DFT results

With r²SCAN+rVV10, we obtain for a (100) slab in vacuum with 6 cation layers cleaved from bulk α-PbO2-type TiO2 (space group Pbcn) (indexed with a = 4.5 Å, b = 5.5 Å, c = 4.9 Å, coverage of 1 HF per 27 Å² on each surface) (remark: not checked against measurements) an average Bader charge per cation in cation layer 1 from each surface, both sides averaged of 2.31 e, an average Bader charge per cation in cation layer 2 from each surface, both sides averaged of 2.35 e and an average Bader charge per cation in cation layer 3 from each surface, both sides averaged of 2.35 e.

Calculations on a free-standing Hf0.5Zr0.5O2 slab (parent phase: non-polar orthorhombic Pbcn, orientation: (111), cation layers: 5) (orientation referred to a 4.9 Å × 5.7 Å × 5.2 Å cell, cation planes alternately Hf and Zr, 2 surface O per 48 Å² on each face replaced with 2 F apiece) with r²SCAN+rVV10 (remark: not checked against measurements) yield an average Bader charge per cation in cation layer 1 from the higher-E_vac surface of 2.70 e, an average Bader charge per cation in cation layer 2 from the higher-E_vac surface of 2.68 e, an average Bader charge per cation in cation layer 3 from the higher-E_vac surface of 2.68 e, an average Bader charge per cation in cation layer 4 from the higher-E_vac surface of 2.68 e and an average Bader charge per cation in cation layer 5 from the higher-E_vac surface of 2.70 e.

Calculations on a free-standing (11-20) film of 6 cation layers cut from α (corundum, R-3c) Al2O3 (indexed on a 4.8 × 4.8 × 13.0 Å cell, with 1 × (3 O replaced by 2 N) on each face per 36 Å² cell) with r²SCAN+rVV10 (remark: not checked against measurements) yield an average Bader charge per cation in cation layer 1 from each surface, both sides averaged of 2.45 e, an average Bader charge per cation in cation layer 2 from each surface, both sides averaged of 2.51 e and an average Bader charge per cation in cation layer 3 from each surface, both sides averaged of 2.52 e.

With r²SCAN+rVV10, we obtain for a vacuum-separated ZrO2 (111) slab containing 6 cation planes and constructed from the non-centrosymmetric orthorhombic structure (space group Pca2_1) (polarization along c, 1 OH⁻ adsorbed on the positive surface and 1 H⁺ on the negative surface per 46 Å² cell) (remark: not checked against measurements) an average cation Bader charge in cation layer 1 (counted from the positive polar surface) of 2.65 e, an average cation Bader charge in cation layer 2 (counted from the positive polar surface) of 2.68 e, an average cation Bader charge in cation layer 3 (counted from the positive polar surface) of 2.68 e, an average cation Bader charge in cation layer 4 (counted from the positive polar surface) of 2.68 e, an average cation Bader charge in cation layer 5 (counted from the positive polar surface) of 2.68 e and an average cation Bader charge in cation layer 6 (counted from the positive polar surface) of 2.65 e.